First-principles data

ordered GeS0.8Te0.2 (#166) by DFT-PBEsol → formation energy -0.23 eV per atom